Calculated properties

At the PBE+rVV10L level, Sn3SeTe2 (space group P-3m1) (remark: doubtful: it includes the strain energy of another functional's geometry) shows a formation energy from the elements of -0.36 eV/atom.
At the DFT (PBE) level, FeB-type YNi shows a near-Fermi-level density of states (DOS, window half-width ≈ 0.2 eV) of 0.741 states/eV per atom.
According to DFT (PBE), a neutral Cd vacancy (site 1 of 4) in Cd4S3Se (space group P3m1) (32-atom cell) has an average displacement of first-nearest-neighbor atoms away from the defect site of -0.076 angstrom and a largest displacement magnitude among host-lattice atoms of 0.243 angstrom.
At the DFT (PBEsol) level, RuCoCuAl3 (space group Amm2) (remark: doubtful: it includes the strain energy of another functional's geometry) shows a formation energy from the elements of -0.51 eV/atom.
At the DFT (PBEsol) level, the (010) surface of CdHg2Te3 (space group Imm2) (20.7 Å film) shows a surface energy γ of 0.19 J/m².
According to DFT (PBE), Li8SiGeO8 (space group Amm2) has a ρ_calc of 2.748 g/cm³, an average nearest-neighbour interatomic distance of 1.823 angstrom, a unit cell dimension a of 6.023 angstrom, a lattice parameter b of 7.736 angstrom, a cell length c of 7.372 angstrom and an average distance d_avg from Ge to the 4 nearest atoms of 1.786 angstrom.
At the MACE-MPA-0 (machine-learned potential) level, a Fe3NiB2(110) slab (space group Fmm2) (3.5 Å thin film) shows a surface energy γ of 2.50 J/m².
According to SevenNet-l3i5+D3(BJ) (machine-learned potential), ZnZrO3 (space group R3c) has a lowest optical-branch frequency at the BZ center (negative for an imaginary mode) of 80.77 cm-1.